Simulation summary

amorphous InGaZnO4 of low density (5.24 g/cm³), O atom (neighbours Ga at 1.89 Å (which has 3 O), Ga at 1.97 Å (4 O), In at 2.12 Å (5 O); 2.36 Å from the defect) at an O vacancy (charge +1; the missing O was bonded to 2 In, 1 Ga and 1 Zn; nearest metals Ga at 1.8 Å, Zn at 2.3 Å, In at 2.4 Å, In at 3.1 Å and Ga at 3.7 Å) by r2SCAN (remark: not checked against measurements; a learned potential made the glass; this form is never the stable one in HSE06) => A_iso(¹⁷O) -104 MHz, oxygen-17 principal hyperfine parameter A of smallest magnitude -93.0 MHz, intermediate-magnitude ¹⁷O A-tensor principal component -93.0 MHz, ¹⁷O hyperfine coupling Azz (largest-magnitude principal value) -125 MHz
aqueous half-reaction [Cu(SO4)2(H2O)4]²⁻ + e⁻ ⇌ [Cu(SO4)2]³⁻ + 4 H2O, ligand, in any protonation state: sulfate by r2SCAN-D4/SMD//B3LYP-D4 with 12 explicit outer waters (remark: the method's mean absolute error on like measurements is 0.30 V) => standard reduction potential E° versus the standard hydrogen electrode -0.39 V
gas-phase dissociative ionization e⁻ + ZnEt(NHMe) → Zn(NHMe)⁺ + C2H5 + 2 e⁻ by PBE0-D3(BJ)//ωB97X-D3(BJ) (remark: not checked against measurements; a ground state's spin is unsure) => thermochemical threshold at 0 K 10.47 eV
S substituting for Co at the B20 CoSi(001)/O-terminated α-quartz SiO2(0001) coincidence interface, solute on the most open Co site, one per 1.54 nm², 8:7 cell match, 0° rotation, SiO2 strain 2.9% and 1.8% by r2SCAN (remark: not checked against measurements; an idealized interface, with no sites tried inside the SiO2; the partner has distorted; the host has moments that may be an artifact; the interface was relaxed in a higher electronic state; the solute relaxes over 1 Å off that site) => E_seg vs. substitutional solute in bulk CoSi (E_seg < 0: segregation favored) -5.04 eV
amorphous In-Ga-Zn-O (In:Ga:Zn = 2:3:1), In atom (bonded to 5 O; 2.86 Å from the defect) at interstitial H (charge +1; as a hydroxyl; nearest metals In at 2.7 Å, In at 2.8 Å, In at 2.9 Å, In at 2.9 Å and In at 3.0 Å) by r2SCAN (remark: such values missed their lab check, which had only other elements; a learned potential made the glass) => quadrupole coupling constant C_Q of ¹¹⁵In 320 MHz, asymmetry ηQ of the quadrupole coupling tensor 0.29
(101)-oriented alpha-cristobalite SiO2 with 4.9 surface NH2 sites per nm², band of the symmetric N-H stretch of NH2 bonded to Hf and Si (one mode per cell) at the reacting site after the step N-H* + HfCl4 → N-HfCl3* + HCl, computational cell 1.6 nm² in area by rev-vdW-DF2 (remark: such values missed their lab check in r2SCAN+rVV10; one of several forms of this termination; the product may have lower forms) => ν̃_harm 3256 1/cm
reaction 1/2 [Cu(iPr-amd)]2(g) + 3/2 [AlCl3]2(g) + 11/2 H2(g) → CuAl2(s) + AlH2(iPr-amd)(g) + 9 HCl(g), iPr-amd: N,N'-diisopropylacetamidinate by RPBE//rev-vdW-DF2 (remark: this method missed its lab check, putting depositions too far uphill) => ΔEel for the reaction 8.42 eV, reaction Gibbs energy at 200 °C with all gaseous species at partial pressures of 1 bar 6.26 eV, reaction Gibbs energy at 300 °C with all gaseous species at partial pressures of 1 bar 5.82 eV, reaction Gibbs energy at 400 °C with all gaseous species at partial pressures of 1 bar 5.39 eV
third transition state in the aqueous cleavage of the Si-O bond of SiF3-OSiF3 (a cluster model of SiO2) by acid hydrolysis with H3O⁺, 3 further explicit waters, etchant at 1 mol/L, associative path; at this point: Si-O breaks and H transfer by B3LYP-D4/C-PCM => Si–O_LG distance (LG: leaving group) 2.295 Å, absolute value of the imaginary frequency 436 1/cm
CH2C(O)CHC(CH)O on CO/Ru(0001) at a precoverage of 3.9 CO/nm², slab area 1.02 × 10⁻¹⁴ cm² per cell by rev-vdW-DF2 => sum of net atomic Bader charges over the adsorbate -1.21 e, Δφ on adsorption -0.30 eV, highest harmonic wavenumber of the adsorbate 3095 1/cm
bare TiN(100), ordered monolayer of the carboxylic acid C13H26O2 (R-COOH → RCOO* + ½ H2, R = dodecyl), 3.74 molecules per nm², 1 per cell by rev-vdW-DF2 (remark: not checked against measurements) => reaction energy per molecule relative to the uncoated surface and gas-phase molecules (negative = favorable) -3.22 eV, SAM formation energy per area vs the unfunctionalized surface and gas-phase precursor (favorable when negative) -12.0 eV/nm², Φ_bare 3.20 eV
neutral Cl atom interacting with a neutral Co atom in vacuum, lowest of the calculated electronic states by scalar-relativistic r2SCAN => energy gap between the two lowest electronic configurations found at 0.3 Å 0.31 eV, energy gap between the two lowest electronic configurations found at 0.9 Å 0.78 eV, energy gap between the two lowest electronic configurations found at 1 Å 0.28 eV, energy gap between the two lowest electronic configurations found at 1.1 Å 0.77 eV, energy gap between the two lowest electronic configurations found at 1.2 Å 1 eV, energy gap between the two lowest electronic configurations found at 1.3 Å 0.54 eV
(2×1) Si(100) with H on every dimer atom, one each, etch step (*Si)2(*SiH)SiF + HF(g) + HF(g) → (*Si)2SiF2 + *SiH2 + HF(g) (HF breaking the Si-Si dimer bond, with a second HF as the proton's relay), periodic surface cell, 1.18 nm² in area by transition-state theory on ωB97M-V//r2SCAN+rVV10 with a CCSD(T) cluster correction (remark: r2SCAN+rVV10 missed its lab check on barriers) => log10 k_ads→TS (s⁻¹) at 25 °C, adsorbed state as reactant -16.6, log10 k_ads→TS (s⁻¹) at 250 °C, adsorbed state as reactant -4.5, log10 k_ads→TS (s⁻¹) at 600 °C, adsorbed state as reactant 1.9
tetragonal Al3Zr (No. 139), aluminum self-interstitial (Al_{i}), D0₂₃ structure by r2SCAN + transition-state theory with r2SCAN vibrations (remark: this method missed its lab check on diffusion in compounds; a lower path may exist) => log10 of the defect diffusion coefficient along the c axis in cm²/s at 300 °C -13.1
free-standing (001) slab of polar orthorhombic (Pca21) Hf0.5Zr0.5O2 with 6 cation layers, polarization along c, Hf and Zr on alternating planes, (1×2) surface cell of 53 Å² with 1 extra F⁻ on the positive side and 1 F on O sites on the negative side by HSE06 on r2SCAN+rVV10 geometries (remark: not checked against measurements; includes the effect of the field from its faces' net charge) => excess energy normalised to surface area, averaged over both sides, taking the crystal and free HF and H2O at 0 K as zero 1.334 J m⁻², energy measured from bulk monoclinic (P21/c) and reservoirs of free HF and H2O at 0 K 434.2 meV per cation
*SiF3N(CH3)2 → *SiF2N(CH3)2 + *F on the Co/Si-terminated CoSi(100) facet by harmonic transition-state theory on RPBE//rev-vdW-DF2 => log10 of the site-normalized backward rate constant in s⁻¹ at unit coverages, 300 °C -1.8, log10 of the reaction probability per gas-surface collision at 300 °C -16.8
2H-MoS2 (No. 194), tungsten–oxygen complex (WMo–OS), 2H polytype, at the measured lattice, charge 0, Cs symmetry, local vibrational mode: the 2nd highest of 3 by r2SCAN (remark: may lie within the host's longitudinal optical band) => kinetic energy distribution (KED) fraction for the O atom in the defect 0.88, mode KE fraction on one Mo at 2.08 Å from defect O (higher of 2 values) 0.03, lower of the kinetic energy distribution (KED) fractions for the 2 molybdenum atoms 2.08 Å from the defect's oxygen 0.03, angle between the c axis and the displacement of the defect O atom 83 °